Calculated properties

When Sc_Ti in TiSi2(111) (C54 phase, Si-terminated, site depth 4.7 Å) (c > b > a cell setting) is calculated with BEEF-vdW on rescaled rev-vdW-DF2 geometries (remark: the same calculation in rev-vdW-DF2 missed its lab check on pure metals; the clean surface is partly reconstructed), the Sc-for-Ti substitution energy vs. solid scandium and titanium is 0.72 eV.
We ran r2SCAN on a Ga atom (bonded to 4 O; 3.21 Å from the defect) at an O vacancy holding one H (charge +1; as H on metal; the missing O was bonded to 3 In; nearest metals In at 2.1 Å, In at 2.2 Å, In at 2.6 Å, Ga at 2.7 Å and Ga at 3.2 Å) in amorphous In-Ga-Zn oxide (In:Ga:Zn = 2:1:3) (remark: not checked against measurements; a learned potential made the glass; without the cell's charged background, about 0.2 eV higher per unit of positive charge; with the core hole its sign may differ) and found that its Ga 1s binding energy shift in the initial-state approximation, relative to the Ga mean in the pristine film is 0.32 eV and its defect-induced initial-state shift in the Ga 1s binding energy of the same atom is 0.15 eV.
When arsenic at an interstitial site (As(i)) in 4H-SiC (4H phase, 1 × 10^20 cm^-3 of defects with charge +5, ignoring scattering by free carriers, mean over crystal directions) is calculated with r²SCAN + T-matrix and Boltzmann transport (remark: this method missed its lab check on dopants that give free carriers; the defect's scattering is probably a little low), the reduction in lattice thermal conductivity at 300 K is 61 % and the Δ(1/κ) at 300 K is 3.7 m K/kW.
We ran r²SCAN+rVV10 on the etch step *Al + *NH + HF(g) + HF(g) → *Al-F + *NH-H + HF(g) (HF splitting its H-F bond over Al and NH, with a second HF as the proton's relay) on (10-10) surface of AlN with one OH bonded to each outermost aluminum atom and one H to each outermost nitrogen atom (0.93 nm² surface cell) (remark: the surface is metastable, as it has a lower form) and found that its theoretical pre-reaction bandgap of the thin slab with surface states is 5.09 eV.
We ran HSE06 on r²SCAN geometries on an In atom (with a share of the trapped electrons; neighbours O at 2.11, 2.17, 2.20, 2.27 and 2.34 Å; nearest metal In at 2.87 Å; 2.09 Å from the defect) at an O vacancy (charge 0; the missing O was bonded to 3 In; nearest metals In at 1.7 Å, In at 2.1 Å, In at 3.4 Å, In at 3.6 Å and In at 3.8 Å) in In-Zn-O in the amorphous phase (In:Zn at. ratio 2:1) (remark: such values missed their lab check, which had only other elements; a learned potential made the glass; it may ionize in a larger cell) and found that its indium-115 quadrupolar coupling C_Q is 160 MHz and its quadrupole asymmetry parameter η is 0.24.
When the reaction Si2H6* + Cl* → SiH3SiH2* + HCl* on Si-terminated PtSi(011) (axes b < a < c) precovered with 6.3 Cl per nm² (surface cell area 1.58 nm²) is calculated with harmonic transition-state theory on r²SCAN+rVV10//rev-vdW-DF2 (remark: the same calculation in rev-vdW-DF2 missed its lab check on clean surfaces' barriers; the barrier may be too high, as the path starts above the reactants' lowest state; the surface itself rearranges; the layer rearranges into a higher form than its reference, and a lower one may exist), the log10 of the site-normalized backward rate constant in s⁻¹ at unit coverages, 300 °C is -0.7.
We ran a mean-field microkinetic model on rev-vdW-DF2 (worse than guessing on published processes) on Ni grown on Ni(111) by thermal ALD with Ni(EtCp)2 as the precursor and H2 as the co-reactant (doses: 10 Pa for 2 s then 100 Pa for 10 s, with 5 s purges) (remark: this model missed its lab check; the model has no sink for the precursor's carbon, so any that stays limits growth; no growth of Ni, with solid C favoured; that may be false, as this functional puts deposition too far uphill; not yet steady) and found that its net Ni gain per ALD cycle at a substrate temperature of 100 °C is 0.00 atoms/nm².
When acetylacetone (enol) adsorbed on bare anatase TiO2(001) (coverage 0.78 per nm², intact) is calculated with HSE06-D3//r²SCAN+rVV10 (remark: the real surface's reconstruction is left out; the surface is metastable, as it has a lower form; at best metastable, as a reacted form is lower in r2SCAN+rVV10; a bond of the surface opens), the electronic adsorption energy ΔE_ads, exothermic negative is -2.55 eV.
We ran RPBE//r²SCAN+rVV10 on the reaction Al* + 3 F* + 3 Hdmae(g) → Al vacancy + Al(dmae)3(g) + 3 HF(g) (dmae = 2-dimethylaminoethoxide) at a top Al atom (originally bonded to 5 F) on α-AlF3(01-12), 5c site (1.92 nm² surface cell) (remark: r2SCAN+rVV10 missed its lab check on which materials etch) and found that its ΔE_rxn per atom removed (overall reaction) is 4.19 eV.
We ran r²SCAN+rVV10 on the ligand transfer F* + AlH(CH3)2 → H* + AlF(CH3)2, which hands H to a top La atom (originally bonded to 9 F) on (0001)-oriented LaF3 surface (1.33 nm² surface cell) and found that its ZPE contribution to the adsorption energy of the unreacted adsorbed state is 0.07 eV.
When the aqueous cleavage of the Si-O bond of Si(OH)2-O in the ring Si(OH)2O(SiH2O)4 (a cluster model of SiO2) by HF with H3PO4 (3 further explicit waters, etchant at 1 mol/L, its parts already together, associative path) is calculated with ωB97M-V/SMD//B3LYP-D4 (remark: this method missed its lab check), the ΔE‡_elec(gas) contribution to ΔG‡ (25 °C) is -54.5 kJ mol⁻¹, the continuum solvation contribution to ΔG‡ at 25 °C is 32.8 kJ mol⁻¹, the ΔZPVE term in ΔG‡ (25 °C) is 3.7 kJ mol⁻¹, the thermal enthalpy term ΔH‡_therm of the Gibbs energy of activation at 25 °C is -2.0 kJ mol⁻¹ and the entropy term (-TΔS) of the free energy barrier at 25 °C is 64.4 kJ mol⁻¹.
We ran r2SCAN on an O atom (bonded to 2 In and 1 Ga at 1.83 to 2.26 Å) in In-Ga-O in the amorphous phase (In:Ga at. ratio 1:2) (sample 4, generated by quenching, no defect introduced) (remark: such values missed their lab check; a learned potential made the glass) and found that its electric quadrupole coupling constant C_Q of the O-17 nucleus is 6.37 MHz and its quadrupole asymmetry parameter η is 0.24.
We ran r2SCAN on a Zn atom (bonded to 4 O; 3.69 Å from the defect) at an O vacancy holding two H (charge +2; as one H on metal and a hydroxyl; the missing O was bonded to 4 Zn; nearest metals Zn at 1.8 Å, Zn at 2.1 Å, Zn at 2.7 Å, Zn at 2.9 Å and Ga at 3.5 Å) in a-In–Ga–Zn–O with cation ratio In:Ga:Zn = 1:3:6 (remark: not checked against measurements; a learned potential made the glass; without the cell's charged background, about 0.2 eV higher per unit of positive charge; with the core hole its sign may differ) and found that its Zn 1s binding energy shift in the initial-state approximation, relative to the Zn mean in the pristine film is 0.24 eV and its defect-induced initial-state shift in the Zn 1s binding energy of the same atom is 0.16 eV.
We ran DD-RSH-CAM on carbon at an interstitial site (C(i)) in tetragonal ordered Ga0.5Al0.5Sb in P-4m2, No. 115 (ordered phase of the alloy) and found that its nearest-neighbour C–Al distance, charge state +1 is 1.94 Å, its nearest-neighbour C–Al distance, charge state 0 is 1.93 Å, its nearest-neighbour C–Ga distance, charge state -1 is 2.00 Å and its nearest-neighbour C–Ga distance, charge state -2 is 1.97 Å.
When an O atom (neighbours Zn at 1.87 Å (which has 4 O), Ga at 1.90 Å (3 O), In at 2.04 Å (5 O); 3.27 Å from the defect) at an O vacancy (charge 0; the missing O was bonded to 2 Ga and 1 Zn; nearest metals Zn at 1.6 Å, Ga at 1.7 Å, Ga at 2.3 Å, Ga at 2.8 Å and Zn at 3.7 Å) in amorphous In-Ga-Zn oxide (In:Ga:Zn = 1:2:1) (1 eV broadening, energy scale calibrated to ZnO's measured peak) is calculated with r²SCAN with a full core hole (remark: such values missed their lab check; a learned potential made the glass), the O K-edge absorption onset at a cross section of 0.25 Mb is 531.96 eV, the center of gravity of the O K-edge absorption from 528 to 548 eV is 538.69 eV, the 1st peak energy in O K-XANES (of 3 peaks) is 534.1 eV, the energy position of oxygen K-edge XANES peak 2 of 3 is 537.5 eV and the E_peak (O K-edge absorption, peak 3 of 3) is 544.9 eV.
We ran HSE06 on r²SCAN+rVV10 geometries on the 180° domain wall on (010) in polar orthorhombic (Pca21) Hf0.821Ce0.179O2 (with the tetragonal pattern reversed and the polar layers in register, which is locally Pbca, one random arrangement of 168 sites) (remark: not checked against measurements) and found that its domain wall formation energy per unit area is -9 mJ/m².